Calculations on the etch step (*O)2SiF2 + HF(g) → (*O)SiF3 + *OH (HF breaking the Si-O back bond, with a neighbouring group of the surface as the proton's relay; once the site has reacted with 1 HF) on a-SiO$_{2}$ slab carrying 1.4 free OH per nm² of surface (at the Si that starts bonded to F at 1.58, F at 1.58, O at 1.59 and O at 1.60 Å, whose 1.60 Å bond breaks, 1.45 nm² cell) with RPBE//r2SCAN+rVV10 (remark: r2SCAN+rVV10 missed its lab check on barriers; one patch of a glass that a learned potential made; one site of one small amorphous model; other bonds change too; the surface is metastable, as it has a lower form) yield an activation barrier (from the adsorbed state) of 1.42 eV, a transition-state energy (relative to the separated reactants) of 1.22 eV and an overall barrier (largest rise from any state to a later one) of 1.51 eV.
With optB88-vdW//r2SCAN+rVV10, we obtain for the reaction Si-H* + SiHCl3 → Si-SiCl3* + H2 on H–Si(110) (every top-layer Si singly H-terminated) (1.25 nm² cell) (remark: r2SCAN+rVV10 missed its lab check on barriers) an activation barrier (from the adsorbed state) of 2.57 eV and a transition-state energy (relative to the separated reactants) of 2.16 eV.